B2GP-PLYP-D3(BJ)//ωB97X-D3(BJ) run on the gas-phase dissociative ionization e⁻ + SnCl3(OCH2CF3) → SnCl2(OCH2CF3) + Cl⁺ + 2 e⁻ (remark: not checked against measurements) finished: thermochemical onset at 0 K = 16.36 eV
r2SCAN meta-GGA run on tetragonal P42/nmc Hf0.5Zr0.5O2 with Ti substituting 6.25% of the cations, epitaxial constraint: polar phase (111), biaxial strain +1%, orientation of lowest energy for this phase, 1 SQS, Hf15Zr15Ti2O64 (remark: not checked against measurements; the tetragonal cell has distorted in this method) finished: pseudocubic short-axis length = 5.046 Å, intermediate pseudocubic lattice parameter = 5.098 Å, longest pseudocubic lattice parameter = 5.242 Å
transition-state theory on optB88-vdW//r2SCAN+rVV10 run on TiN(100) (clean surface), reaction SiMe3(NHSiMe3) → C6H18NSi2* + H* (by C-H scission, with the H going to the surface's N; SiMe3(NHSiMe3) = hexamethyldisilazane), 1.16 nm² periodic slab, gas held at 10 Pa (remark: r2SCAN+rVV10 missed its lab check on sticking probabilities; the product can fall back, so it assumes a further step that takes 1 s; with estimated vibrations) finished: log₁₀ of the net reaction rate per surface site (s⁻¹) at 150 °C, side reactions ignored = -13.0, log₁₀ of the net reaction rate per surface site (s⁻¹) at 250 °C, side reactions ignored = -13.1, log₁₀ of the net reaction rate per surface site (s⁻¹) at 350 °C, side reactions ignored = -13.2, log₁₀ of the net reaction rate per surface site (s⁻¹) at 450 °C, side reactions ignored = -13.2
ωB97M-V without VV10//ωB97X-D3(BJ) run on gaseous InMe(tBu), name: (tert-butyl)(methyl)indium finished: dipole moment = 0.26 D
PBE0-D3(BJ)//ωB97X-D3(BJ) run on gas-phase dissociation AlH2(SMe) → AlH(SMe) + H (remark: not checked against measurements) finished: bond strength (BDE, 0 K) = 3.35 eV
scalar-relativistic r2SCAN run on an isolated pair of neutral Sc and Rb atoms, lowest electronic state found finished: ε_HOMO(R = 0.25 Å) = -1.57 eV, ε_HOMO(R = 0.3 Å) = -3.21 eV, ε_HOMO(R = 0.35 Å) = -3.42 eV, ε_HOMO(R = 0.4 Å) = -3.60 eV, ε_HOMO(R = 0.45 Å) = -3.53 eV, ε_HOMO(R = 0.5 Å) = -3.48 eV
PBEsol ΔSCF on r2SCAN+rVV10 geometries run on pristine AlN (10-10) facet, Si atom (bonded to 2 N and 2 C) of intact adsorbed SiMe2(NMe2)2, 1.08 nm⁻² coverage (remark: its lab check passed, but had no case like this; at best metastable, as a reacted form is lower) finished: Si 2p3/2 core ionization energy (relative to the vacuum level of the surface with no adsorbate, calibrated using one experimental peak) = 107.42 eV
LDA on r2SCAN geometries run on Rh (Fm-3m, No. 225), three-layer twin on (111), both interfaces combined (remark: not checked against measurements) finished: planar fault energy = 222 mJ/m²
transition-state theory on HSE06-D3(BJ)//r2SCAN+rVV10 run on hydroxylated monoclinic HfO2(-111), with 2.3 terminal OH and 2.3 bridging OH per nm², reaction O-H* + O-Hf(OH)3* → (O)2Hf(OH)2* + H2O (condensation; following O-H* + HfCl4 → O-HfCl3* + HCl and then O-HfCl3* + H2O → O-HfCl2(OH)* + HCl and then O-HfCl2(OH)* + H2O → O-HfCl(OH)2* + HCl and then O-HfCl(OH)2* + H2O → O-Hf(OH)3* + HCl; the grafted Hf is bonded to two O and one OH of the surface), 1.31 nm² cell (remark: not checked against measurements; the products lie above the transition state) finished: log10(k/s⁻¹) at 100 °C = 1.2, log10(k/s⁻¹) at 200 °C = 3.6, log10(k/s⁻¹) at 300 °C = 5.2, log10(k/s⁻¹) at 400 °C = 6.3
HSE06 on r2SCAN geometries run on amorphous phase of In-Ga-Zn-O with 4:2:3 cation stoichiometry, O atom (bonded to 2 In and 2 Zn; 3.24 Å from the defect) at an O vacancy holding one H (charge -1; as H on metal; the missing O was bonded to 2 In and 2 Zn; nearest metals In at 2.1 Å, Zn at 2.2 Å, Zn at 2.3 Å, In at 2.4 Å and In at 2.8 Å) (remark: such values missed their lab check; a learned potential made the glass; it may ionize in a larger cell; metals trap two of the electrons, and in HSE06 such forms are almost never as stable as charge +1) finished: C_Q (e²qQ/h) of ¹⁷O = -1.39 MHz
r2SCAN+rVV10 on r2SCAN geometries run on an extra In atom in hydrogenated amorphous carbon (a-C:H) with 36% H, Fermi level at mid-gap (remark: not checked against measurements; the glass is a bond-switching model; the cell was lower at charge 0, which isn't counted) finished: equilibrium charge state = 1 e
ωB97M-V//ωB97X-D3(BJ) run on gas-phase dissociation Si(tBu)Cl2⁻ → Si(tBu)Cl⁻ + Cl (remark: not checked against measurements) finished: energy of dissociation at 0 K = 4.80 eV
r2SCAN meta-GGA run on adsorbed atomic Nb on the Nb/Si-terminated surface of (11-20)-oriented C40 NbSi2, bulk-truncated surface, most stable termination (remark: not checked against measurements; a lower path may exist; uses lower magnetic states in which it wasn't relaxed; this ideal face wouldn't be stable in equilibrium) finished: harmonic TST attempt frequency for the hop across [001] = 3.3 THz, imaginary frequency of the transition state across [001] (absolute value) = 1.8 THz
RPBE ΔSCF on r2SCAN+rVV10 geometries run on pristine RuAl (110) facet, surface Ru atom (bonded to 6 Al and 4 Ru, and to Cl and Mo of the adsorbate; 0.3 Å above the adsorbate-free surface's top heavy atom) beside intact adsorbed MoO2Cl2, 1.00 nm⁻² coverage (remark: its lab check passed, but had no case like this; partly dissociated, with a bond stretched by over 18%; at best metastable, as a reacted form is lower) finished: ruthenium 3d5/2 core-electron binding energy shift (ΔCEBE) from the same level in the substrate = 0.48 eV
B2GP-PLYP-D3(BJ)//ωB97X-D3(BJ) run on gas-phase dissociative electron attachment e⁻ + InH2(OSiMe3) → InH2 + OSiMe3⁻ (remark: not checked against measurements) finished: thermochemical onset at 0 K = 1.29 eV
rev-vdW-DF2 on r2SCAN+rVV10 geometries run on glassy Ta2O5, one He atom, most favorable site in one cell, center to nearest glass atom 2.55 Å before insertion, shortest contact after insertion 2.59 Å for He–O (remark: not checked against measurements; a learned potential made the glass) finished: ΔE_sol (free gas → dissolved state, negative if exothermic) = 0.02 eV